Simulation summary

According to r2SCAN meta-GGA, LaAu3Si (space group I4mm) has a ρ of 12 g/cm^3.
According to r2SCAN+rVV10, C8H6Br2I3S6 (space group Cmcm) has an electric field gradient Vzz at Br of 85.4 ×10²¹ V/m², a bromine electric field gradient (EFG) asymmetry parameter of 0.09, a Br NQCC (absolute value) of 637 MHz and a max. NQR freq. (Br) of 319 MHz.
According to r2SCAN+rVV10, C26H36N4O8Zn (space group P-1, no. 2) has an electron effective mass at 13° from the b axis of 9.8 mₑ and an effective mass mn* for electrons 8° away from [10−1] of 22 mₑ.
At the r2SCAN meta-GGA level, MgSiO3 (space group Pna21) shows an energy separation between the two highest valence bands of 0.00 eV.
According to r2SCAN meta-GGA, Sc4SnSe3 (space group I4/mmm, no. 139) has an average Bader volume per Sc atom of 11.9 Å³, an average Bader volume per Sn atom of 35.6 Å³ and an average Bader volume per Se atom of 30.3 Å³.
According to r2SCAN meta-GGA, VWIr6 (space group P-6m2, no. 187) has a V 3d contribution to N(EF) in states per eV per V atom of 0.69, a W 5d contribution to N(EF) in states per eV per W atom of 0.39 and an Ir 5d contribution to N(EF) in states per eV per Ir atom of 0.42.
At the r2SCAN meta-GGA level, LaGe3 (space group P63/mmc) shows a cell volume per atom of 22.0 Å3/atom.
According to r2SCAN meta-GGA, ScRu2In (space group P4/mmm, no. 123) has an unscreened free-carrier plasma energy ħω_p of 5.12 eV, a lowest volume plasmon energy Ep of 12.61 eV, a total solar absorptance of an opaque surface of 45 %, a daylight transmittance of a 10 nm film of 35 %, a width of the photon-energy range with hyperbolic dispersion of 0.00 eV and an average interband contribution to Im(ε) in the 800–2500 nm range of 25.
At the r2SCAN meta-GGA level, ScPdPt2 (space group P4/mmm) shows a modulus of rigidity of 82.3 GPa, an E of 217 GPa, a Poisson's coefficient ν of 0.32, a ρ of 14.3 g/cm^3, a modulus of hydrostatic compression of 197 GPa and an AU of 0.47.
At the r2SCAN meta-GGA level, ScCu4Au (space group F-43m, no. 216) shows a cell volume per atom of 13.7 Å3/atom.
According to r2SCAN shifted to the HSE06 gap, RbSr2IO6 (space group R-3, no. 148) has a photon energy hν at the 1 per micron onset of direct absorption of 5.28 eV, a calculated energy difference ΔE (absorption onset minus band gap) of 0.72 eV, a photon energy hν at the 10 per micron onset of direct absorption of 6.09 eV, an optical absorption coefficient for vertical transitions at a wavelength of 589 nm of 0.00 per μm and a theoretical maximum power conversion efficiency of a 0.5 μm thick solar cell from direct absorption of 0.0 %.
At the r2SCAN meta-GGA level, Ag2ZrSe2S (space group C2/m, no. 12) shows a r2SCAN Eg w/o SOC of 0.97 eV.
At the r2SCAN meta-GGA level, fcc calcium (space group Fm-3m, no. 225) shows a bulk elastic modulus of 18 GPa. Experimentally, it has a bulk modulus of 18.3 GPa (fcc).
According to r2SCAN meta-GGA, Li7AuN2 (space group Cmmm, no. 65) has a cell volume per atom of 12.7 Å3/atom.
According to r2SCAN meta-GGA, Pd4Al3Si (space group R3) has a 15 component of the elastic stiffness tensor in Voigt notation of -4.4 GPa.
According to r2SCAN meta-GGA, LiOsO3 (lithium osmate) (space group R-3c, no. 167) has an average osmium spin moment with its induced spin polarisation included of 2.03 μB.
At the r2SCAN meta-GGA level, RhPt3 (space group P4/mmm, no. 123) shows an average Bader volume per Rh atom of 13.4 Å³ and an average Bader volume per Pt atom of 15.5 Å³.
At the r2SCAN meta-GGA level, InF3 (indium fluoride) (space group Pnma, no. 62) shows an average Bader volume per In atom of 10.4 Å³ and an average Bader volume per F atom of 11.8 Å³.
At the r2SCAN meta-GGA level, La23Mg4Ni7 (space group P63mc, no. 186) shows a density of states at the Fermi energy of 1.05 per eV per atom.
According to r2SCAN+U, Cs2CaPuCl6 (space group Fm-3m, no. 225) has a formation energy of -2.44 eV/atom.
According to r2SCAN meta-GGA, HfNiRhGa (space group F-43m) has a C_abs/V of a small sphere in water (400–700 nm) of 12 μm²/μm³ and a C_abs/V of a small sphere in water (700–1350 nm) of 7.8 μm²/μm³.
At the r2SCAN meta-GGA level, MgAlB4 (space group Pbam, no. 55) shows a L* of 78, a CIELAB a* of 0.00, a color parameter b* of 30 and a C* value in CIELAB color space of 30.
According to r2SCAN meta-GGA, Ca2MnRh3 (space group R-3m, no. 166) has a first-neighbor distance r(Mn–Rh) of 2.60 Å and a first-neighbor distance r(Ca–Rh) of 3.02 Å.
According to r2SCAN meta-GGA, Zr2ON2 (space group P1, no. 1) has an energy separation between the two highest valence bands of 0.08 eV.